Formula, Symmetry, Case, Functional, Remark, Result
H-terminated Si(100)-(2×1) with one H per dimer atom, -, "reaction Si-H* + TaCl5 → Si-Cl* + TaHCl4 (ligand's swap with surface hydrogen), periodic cell with a 1.18 nm² cross section", r2SCAN+rVV10, so low a frequency is only rough, lower bound on the magnitude of the unstable-mode frequency at the transition state 86 1/cm
"fluorinated ZnO(10-10) surface of wurtzite, 11.9 F per nm²", -, "W atom (in F6W; bonded to 6 F, and to O of the surface) of reacted WF6 (split into F5W (on O and Zn) and F (on Zn)), adsorbed at an areal density of 0.75/nm²", PBEsol ΔSCF on r2SCAN+rVV10 geometries, "its lab check passed, but had no case like this; the surface is metastable, as it has a lower form; its calibration, in a metal, may not carry over; other products may be lower; less sure, as electrons probably drifted into a level that the hole pulls down; functionals disagree widely; less sure for a transition metal in a compound", "W 4f7/2 BE (vs. E_vac of the adsorbate-free surface, one-point calibration to experiment) 43.16 eV"
ZnInGaO4 (indium gallium zinc oxide), R3m, "As_O defect, ordered arrangement assumed, charge q = -1, O-site local environment: 1 × Ga, 3 × Zn", HSE06, its small supercell probably lowers the symmetry, nearest-neighbor As–Zn distance (3 Zn atoms) 2.26 Å; stretching force constant between arsenic and each of its 3 nearest zinc atoms 10.4 eV/Å²; minimum arsenic–gallium separation r_min 2.29 Å; bond-stretching force constant k between As and its nearest Ga neighbor 11.3 eV/Å²
zinc blende ZnS, -, "Ru_i defect, most stable configuration on the diffusion path", GGA-PBEsol, not checked against measurements, relaxation volume in charge state 0 10.7 Å3
"diamond(111) surface, 1 ML H (one per top C atom)", -, "etch step (*C)2CH2 + H(g) → (*C)CH3 + *C• (H• breaking the C-C back bond; once the site has reacted with 1 H2), lateral cell area of 0.88 nm²", ωB97M-V//r2SCAN+rVV10 with a CCSD(T) cluster correction, not checked against measurements, initial-state adsorption energy E_ads (negative values indicate binding) 0.07 eV
alpha-Al2O3, R-3c, "Li on Al's site, charge -1, spin 1/2, about C1 symmetry, nucleus: Al with 6 O at 1.86 to 1.95 Å, 1.92 Å from the atom with the most spin", PBEsol on HSE06 geometries, -, ²⁷Al nuclear quadrupole coupling constant (NQCC) 3.45 MHz; spin density integrated over the atom's Voronoi cell -0.003 electrons
Ga in place of one Ti atom 0.8 Å below the Si/Ti-terminated TiSi(210) surface, -, axes b < c < a, BEEF-vdW on rescaled rev-vdW-DF2 geometries, the same calculation in rev-vdW-DF2 missed its lab check on pure metals, "substitution energy of Ga for Ti (Ga referenced to gas-phase GaH3 minus 3/2 H2, Ti to solid Ti) 0.83 eV; E_segr from a like site at 5.1 Å depth to this site (negative if exothermic) -1.39 eV"
Si–H bond-breaking reaction of the model silicon cluster Si(SiH3)2F-H with NH2O⁻ in water, -, "1 M etchant, 3 more waters treated explicitly, associative channel", ωB97M-V/C-PCM//B3LYP-D4, "this method missed its lab check; no saddle was found, so a constrained structure stands in for it", "Gibbs energy of activation for TS1 measured from the separated reactants (Si-O formation and H transfer, 25 °C) 32.3 kJ/mol"
bixbyite yttrium oxide, -, "Hf_Y–Hf_Y center, charge 0, on the Y site with 6 O at 2.25 to 2.33 Å, atom: O with 1 Hf at 2.02 Å and 2 Y at 2.24 to 2.30 Å, 2.0 Å from the defect", PBEsol ΔSCF on r2SCAN geometries, such values missed their lab check, O 1s BE shift vs. pristine crystal -0.19 eV
α-cristobalite SiO2(101) with 4.9 single silanols per nm², -, "reaction O-SiH(NMe2)2* + tBuOH → O-SiH(NMe2)(OtBu)* + HNMe2 (co-reactant's ligand exchange; following O-H* + SiH(NMe2)3 → O-SiH(NMe2)2* + HNMe2; the grafted Si is bonded to one O of the surface), 1.63 nm² cell", r2SCAN+rVV10, -, "d_Si–O (newly formed bond, final state) 1.65 Å; d_H–O (newly formed bond, final state) 0.97 Å"
the reaction Ni(EtCp)2* → Ni(cyclo[C(CHCH3)CHCHCHCH])(EtCp)* + H* on Al/Ni-terminated NiAl(110) precovered with 1.8 CH3CH(CH2)CH3 per nm², -, 1.64 nm² cell, harmonic transition-state theory on rev-vdW-DF2, "this method missed its lab check on clean surfaces' barriers; any barrier to entering the layer is left out; may be too fast, as any rise to the separated fragments isn't counted", "log10 γ (reaction probability per gas-phase collision with the surface, no blocking by the layer, 300 °C) -2.1"
Si diffusion along the coincidence interface of Ir(111) with Si-terminated 3C-SiC(111), -, "4:3 surface unit cells, twist angle 30°, in-plane strain in SiC of 1.9% and 1.9%", r²SCAN, this method missed its lab check; an idealized interface, "Q along [-101] (formation + migration) 3.19 eV; Q along [1-21] (formation + migration) 3.19 eV; activation energy difference relative to bulk diffusion, along the easiest direction -0.03 eV; effective boundary activation energy with segregation, Q_gb + E_seg, minus the bulk activation energy (lowest-Q direction) -0.71 eV"
a-InZnO (In:Zn = 5:1), -, "O atom (bonded to 2 In and 1 Zn; 3.63 Å from the defect) at an O vacancy holding one H (charge +1; as H on metal; the missing O was bonded to 3 In; nearest metals In at 2.0 Å, In at 2.3 Å, In at 2.3 Å, Zn at 3.0 Å and In at 3.4 Å)", r²SCAN, "not checked against measurements; a learned potential made the glass; without the cell's charged background, about 0.2 eV higher per unit of positive charge; with the core hole its sign may differ", initial-state contribution to the O 1s binding energy shift from the average over O atoms in the defect-free film 0.25 eV; initial-state chemical shift of the O 1s XPS binding energy from the same atom's defect-free value -0.04 eV
O diffusion along the bcc Nb Σ3[1-10](112) STGB, -, -, RPBE, the same calculation in r2SCAN missed its lab check, "O_i migration barrier, [1-10] direction 1.33 eV; O_i migration barrier, [11-1] direction 1.31 eV"
clean (110) surface of GaAs, -, "reaction SiH4(g) → SiH3* + H* (dissociative adsorption; SiH3 goes to the As atom and H to the Ga atom) at two top atoms that face each other across a trough (bare Ga and bare As), 1.35 nm² slab cell", r2SCAN+rVV10, -, "transition-state interatomic distance of the Si–As bond made in the reaction 2.45 Å; transition-state interatomic distance of the H–Ga bond made in the reaction 1.64 Å; TS bond length of the Si–H bond that is cleaved 2.02 Å; ν_i(TS), lower bound 125 1/cm"
bare (110)-oriented RuAl surface, -, "ordered monolayer of the phosphonic acid C12H11O3P (R-PO(OH)2 → RPO3H* + ½ H2, R = biphenyl-4-yl), packing density 3.99 molecules/nm², 2 per supercell", rev-vdW-DF2, this kind of calculation missed its lab check; r2SCAN+rVV10's magnetism here may be an artefact; such tilts were far too large, mean chain tilt from the substrate normal 14 deg
N2TaTi, I4_1/amd, "Ga_Ti defect, atomically ordered alloy", optB86b-vdW on r2SCAN geometries, not checked against measurements, solution energy of Ga relative to bulk Ga and bulk Ti 4.20 eV
"hydroxylated monoclinic ZrO2(-111), with 4.5 bridging OH per nm²", -, "reaction O-H* + MgCp2 → O-Mg(C5H5)* + CpH (first ligand exchange), periodic cell with a 1.33 nm² cross section", r2SCAN+rVV10, -, ZPE contribution to the barrier height measured from the separated reactants -0.14 eV; zero-point energy correction to the reaction energy (separated reactants to separated products) -0.03 eV
amorphous indium gallium zinc oxide with an atomic ratio of In:Ga:Zn = 3:2:1, -, "O atom (bonded to 3 Ga; 2.40 Å from the defect) at an O vacancy with one H 2.3 Å away (charge -1; as H on metal; the missing O was bonded to 2 In and 2 Ga; the metals nearest to the vacant site are In at 1.8 Å, Ga at 2.2 Å, In at 2.4 Å, Ga at 2.4 Å and In at 2.8 Å)", r²SCAN, "not checked against measurements; a learned potential made the glass; metals trap two of the electrons, and in HSE06 such forms are almost never as stable as charge +1; without the cell's charged background, about 0.2 eV higher per unit of positive charge; with the core hole its sign may differ", initial-state contribution to the O 1s binding energy shift from the average over O atoms in the defect-free film 0.51 eV; initial-state chemical shift of the O 1s XPS binding energy from the same atom's defect-free value 0.30 eV
polar o-HfO2 co-doped on the cation sublattice with Al (3.12%) and P (3.12%), -, "zero stress, one Hf30AlPO64 special quasirandom structure (SQS)", r2SCAN+rVV10, a more distorted form of the stress-free polar phase is lower, cell volume normalized per cation site 33.11 Å3; mean anion polar displacement (fluorite reference) 0.242 Å
oxidation of the Si–Si bond in the silicon cluster model SiH2(OH)-SiH3 by ClO⁻ in aqueous solution, -, "concerted oxidation with 3 additional explicit waters, etchant concentration 1 mol L⁻¹", r2SCAN-D4/SMD//B3LYP-D4, "this method missed its lab check; the change with temperature is unreliable; only the oxidant's O transfer was searched, and its Cl transfer may be much faster", log10 of the Eyring rate constant per bond (s⁻¹) at 80 °C and 1 M etchant 6.3
"clean, fully strained Si0.5Ge0.5(001)-2×1, lattice-matched in plane to Si (strain −2.0%)", -, "reaction SiH3CH3(g) → SiH2CH3* + H* (dissociative adsorption; SiH2CH3 goes to the Ge atom and H to the Si atom) at the two atoms of one dimer (bare Si and bare Ge), 2.36 nm² slab cell", transition-state theory on r2SCAN+rVV10, this method missed its lab check on barriers; one random arrangement of the alloy, "log₁₀ of the first-order rate constant for reaction from the adsorbed state, in s⁻¹, at 800 °C 10.7; log₁₀ of the first-order rate constant for reaction from the adsorbed state, in s⁻¹, at 1000 °C 11.1"
CH3NC(CH3)O* → CH3C(O)NCH2* + H* on Cu(111), -, -, optB88-vdW//rev-vdW-DF2, not checked against measurements, ΔE of reaction with adsorbates at infinite separation 0.83 eV
the reaction IrCl(CO)3* → Ir(CO)3* + Cl* on Al/Ir-terminated IrAl(110) precovered with 5.9 Cl per nm², -, 1.02 nm² cell, harmonic transition-state theory on RPBE//rev-vdW-DF2, "the layer rearranges into a higher form than its reference, and a lower one may exist; an adsorbed state may be short-lived; the barrier may be far too high, as the top wasn't joined to the reactant; no saddle, as the path falls straight to the products; may be too fast, as any rise to the separated fragments isn't counted; the reactant is unbound in this method, so this means little", log10 k_fwd (s⁻¹) at 200 °C 8.3; log10 k_fwd (s⁻¹) at 300 °C 9.2; log10 k_fwd (s⁻¹) at 400 °C 9.8
uncovered InAs (110) crystal face, -, "etch step Br2(g) → Br (on 1 As) + Br (on 1 In) (Br2 breaking its Br-Br bond), periodic slab with a lateral area of 1.57 nm²", r2SCAN+rVV10, the saddle may be that of another motion, "Δμ_⊥ per cell (initial surface → TS, outward positive) -0.37 e Å"
sinoite (disilicon dinitride oxide), -, "Mn_Si defect, charge +1, spin 1, about C1 symmetry, nucleus: Si with 1 O at 1.61 Å and 3 N at 1.71 to 1.77 Å, 3.07 Å from the atom with the most spin, mean of 2 alike", DD-PBE0 on HSE06 geometries, the isotropic part lacks core polarization, ²⁹Si isotropic hyperfine coupling constant -8.05 MHz; ²⁹Si anisotropic HFCC A_aniso (A∥ = A_iso + 2A_aniso) -1.05 MHz
atomic O on the Al-terminated γ-TiAl(110) surface, -, "indices of the four-atom cell, the most weakly bound atom of an adsorbed layer of 10.2 O atoms/nm² (7 per cell), with the others left on the surface, most stable site", rev-vdW-DF2, -, perpendicular height of oxygen measured from the outermost atoms of the clean surface 0.05 Å; O–Al NN distance 1.88 Å; O–Ti NN distance 2.15 Å; distance d_O–O to the nearest neighbouring O of the overlayer 2.84 Å; O Bader charge -1.59 e
PdSi (palladium monosilicide), Pnma, "self-supporting film (orientation (100), thickness 0.56 nm), atomic layers: 8, termination: Si on Pd (both surfaces), as-cut outer layer spacing: 0.97 Å", RPBE on rescaled r2SCAN geometries, this method missed its lab check on elements' work functions, work function 4.80 eV
"SiH3CH3(ads) → CH3(ads) + SiH3(ads) on NbSi2(10-12) (Si termination, Cl precoverage 9.1 nm⁻²)", -, simulation cell of 1.53 nm² in the surface plane, r2SCAN+rVV10//rev-vdW-DF2, "the same calculation in rev-vdW-DF2 missed its lab check on clean surfaces' barriers; the layer has a lower arrangement that the search missed; the surface itself rearranges; the layer rearranges into a lower form than its reference; the search may have missed a lower arrangement of the layer; may include a further rebuilding of the surface; only an estimate, as no saddle converged", energy of the activated complex relative to the reactant in the gas phase 1.08 eV
first intermediate in the aqueous cleavage of the Si-N bond of Si(NHSiH3)2F-NHSiH3 (a cluster model of silicon nitride) by water (helped by acetic acid), -, "3 further explicit waters, etchant at 1 mol/L, associative path; at this point: adduct", ωB97M-V/SMD//B3LYP-D4, -, Wiberg bond index (WBI) for the Si-N bond to the departing group 0.72; charge of the central Si in Knizia's intrinsic atomic orbital scheme 1.77 e; intrinsic atomic orbital (IAO) charge of the departing nitrogen -1.16 e; new-bond Si–O Wiberg index 0.39
layered hexagonal (held flat) AlN with Be on 4.17% of the cation sites and Sn on 4.17% of the cation sites, -, "stress-free, one quasi-random Al44Be2Sn2N48 cell", HSE06 on r2SCAN+rVV10 geometries, this method missed its lab check, calculated electronic band gap (counting any defect levels) 4.1 eV
dissociation of adsorbed CH3OH to adsorbed CH2OH and H on Rh(111) with 1.9 preadsorbed acetylacetonate ligands per nm², -, "1.57 nm² cell, acac: acetylacetonate", rev-vdW-DF2, "this method missed its lab check on clean surfaces' barriers; the barrier may be too high, as the path starts above the reactants' lowest state; the clean surface's cell may differ in width", "transition-state destabilisation relative to the clean surface, both energies referenced to the gas (positive = less stable) -0.21 eV"